Simulation summary

Mo₂RuCuAl₈ (Pmm2, orthorhombic) (biaxially strained by -2% in the (001) plane) was studied in r2SCAN, where its longest distance from Ru to its first shell of neighbours equals 2.726 Å and its strain normal to the (001) plane equals 0.732 %.

Within PBEsol, VRuNb2O8 (Immm) (-2% biaxial strain in the (001) plane) (remark: doubtful) is found to have a longest distance from Ru to its first shell of neighbours of 1.996 Å and a strain normal to the (001) plane of 0.914 %.

RuCoIr₂Si₈ (P2/m, monoclinic) (ε_[010] = +1.5%, uniaxial) was studied in PBE, where its longest distance from Ru to its first shell of neighbours equals 2.495 Å and its mean transverse strain equals -0.639 %.

RuCoSn2 (P21) (+1% biaxial strain in the (010) plane) was studied in PBE, where its longest distance from Ru to its first shell of neighbours equals 3.208 Å and its strain normal to the (010) plane equals -0.877 %.

RuCo₄Cu (C2/m, monoclinic) (ε_[100] = -1.2%, uniaxial) was studied in PBE, where its longest distance from Ru to its first shell of neighbours equals 2.556 Å and its mean transverse strain equals 0.269 %.

TiNbRu₂ (Pmma, orthorhombic) (biaxially strained by -2% in the (001) plane) was studied in PBE, where its longest distance from Ru to its first shell of neighbours equals 3.084 Å and its strain normal to the (001) plane equals 2.099 %.

Within PBE, TiRuIr₂O₈ (Pmmm, orthorhombic) (biaxially strained by +2% in the (001) plane) is found to have a longest distance from Ru to its first shell of neighbours of 2.008 Å and a strain normal to the (001) plane of -0.975 %.

Within LDA, NbRu₂IrO₈ (Cmm2, orthorhombic) (ε_[001] = +1%, uniaxial) is found to have a longest distance from Ru to its first shell of neighbours of 2.040 Å and a mean transverse strain of -0.408 %.